Calculated properties

- hexagonal lithium potassium sulfate, O-site P (2-fold site), on 1 of 24 sublattice sites: mBEEF (remark: doubtful: it includes the strain energy of another functional's geometry) substitution energy 6.25 eV
- CoPt2Al in P4/mmm, Al-site Pb, on 1 of 8 sublattice sites: DFT-r2SCAN (remark: doubtful: the cells may be in different spin or electronic states, so their differences needn't come from the stated change) substitution energy 2.43 eV
- Ga5As3Se3 in Pmm2, As-site Te (site 1 of 2), on 1 of 12 sublattice sites: r²SCAN+D3(BJ)-ATM (remark: doubtful) substitution energy 1.49 eV
- Mg4Ag3Ga in P4/mmm, Mg-site In (8-fold site), on 1 of 16 sublattice sites: DFT-HSE06 (remark: doubtful) substitution energy 0.36 eV